First-principles data

At the evGW0@r²SCAN level, Co4P4SeS3 (R3, rhombohedral) shows a calculated bandgap of 1.78 eV.

According to HSE06 hybrid DFT, Ni6GeSi2 (P-6) (on the lattice of Pd6GeSi2) has a calculated bandgap of 0.00 eV.

At the HSE06 hybrid DFT level, InAl2 (R-3m, rhombohedral) shows a calculated bandgap of 0.00 eV.

According to sX-LDA, RbCd4P2As (P4/mmm, tetragonal) has a calculated bandgap of 0.57 eV.

According to HSE06 hybrid DFT, In3AlAs2Sb2 (Pmm2) (+1% uniaxial strain along [010]) has a calculated bandgap of 0.35 eV.

At the SCAN level, Pb2ZnSnTe4 (R-3m, rhombohedral) (constrained to the Pb2CdSnTe4 lattice) shows a calculated bandgap of 0.00 eV.

According to HSE06 hybrid DFT, ordered In0.75Ga0.25Sb (P-4m2, tetragonal) has a calculated bandgap of 0.27 eV.

According to r²SCAN-L, As2GaN3 (P3m1, trigonal) has a calculated bandgap of 0.16 eV.

According to HSEsol, Cs2K2ZnP2 (R-3m, rhombohedral) (+1.5% isotropic strain within the (11-20) plane) has a calculated bandgap of 1.46 eV.

At the DD-PBE0 level, Al2InGa2As5 (Cm, monoclinic) (+1.2% isotropic strain within the (010) plane) shows a calculated bandgap of 1.01 eV.

According to HISS, KRbLaYTe2S2 (P2/m, monoclinic) has a calculated bandgap of 2.78 eV.

At the SOGGA level, Li3AgSr4As4 (I-42m) shows a calculated bandgap of 0.45 eV.

According to HSE06 hybrid DFT, BaAl2Te2Se2 (Pnc2, orthorhombic) has a calculated bandgap of 3.10 eV.

According to LDA+SOC, IrCo (Fddd) has a calculated bandgap of 0.00 eV.

At the GGA-PBEsol level, ordered In0.25Ga0.75As (P3m1, trigonal) shows a calculated bandgap of 0.00 eV. As measured, In0.25Ga0.75As (alloy, F-43m) has a band gap of 1.18 eV (film, strained on GaAs, optical measurement).

At the GGA-PBEsol level, Ti3Ru3IrRh2Al3 (Imm2, orthorhombic) shows a calculated bandgap of 0.00 eV.

According to PBEsol+SOC, ordered CdAs0.5P1.5 (C2, monoclinic) has a calculated bandgap of 0.50 eV.

At the mBEEF level, rhombohedral BTO (under biaxial strain of +3% in the (10-10) plane, other dimensions fixed) shows a calculated bandgap of 3.29 eV. In the lab, unstrained BaTiO3 (perovskite, P4mm) shows a band gap of 3.3 eV (approximate).

At the mBEEF level, Nb3C2 (P4/mbm, tetragonal) shows a calculated bandgap of 0.00 eV.

At the HSE06 hybrid DFT level, Mg4IrCuGe2 (P-6m2, hexagonal) shows a calculated bandgap of 0.00 eV.

According to HISS, α-titanium (P63/mmc, hexagonal) (uniaxial [0001] strain of +1%) has a calculated bandgap of 0.00 eV. As measured, unstrained Ti (P63/mmc) has a band gap of 0 eV (a metal, no gap).

According to GGA-PBEsol, NaLi3Be2S4 (Cm) (at 4 GPa) has a calculated bandgap of 3.99 eV.

At the GFN1-xTB (tight binding) level, Si3C2 (Cm, monoclinic) (+1.6% isotropic strain within the (001) plane) shows a calculated bandgap of 0.00 eV.

At the r2SCAN meta-GGA level, K4CdP2 (R-3m, rhombohedral) shows a calculated bandgap of 1.23 eV.

At the DD-r²SCANH level, pyrite-type SiN2 shows a calculated bandgap of 7.39 eV.

According to HSE06 hybrid DFT, LaScSe2 (P4/mmm, tetragonal) (constrained to the YScSe2 lattice) has a calculated bandgap of 0.00 eV.

At the rev-vdW-DF2 level, gallium selenide (GaSe) (C2/m, monoclinic) (remark: doubtful: two programs disagree under rev-vdW-DF2) shows a calculated bandgap of 0.46 eV. Experiment gives GaSe (phase not stated) a band gap of 2.1 eV (indirect).

At the BEEF-vdW level, Al7P4Sb3 (R3m) shows a calculated bandgap of 0.44 eV.

At the LDA (VWN) level, LaMo2Si2C (P4/mmm, tetragonal) shows a calculated bandgap of 0.00 eV.

At the HSEsol level, Li3O (P-31m, trigonal) shows a calculated bandgap of 0.00 eV.

According to r²SCAN+SOC, MgZn2Ge3As6 (C2, monoclinic) (constrained to the Zn2CdGe3As6 lattice) has a calculated bandgap of 0.00 eV.

At the DD-RSH-CAM level, Sr2OS (R-3m, rhombohedral) shows a calculated bandgap of 4.26 eV.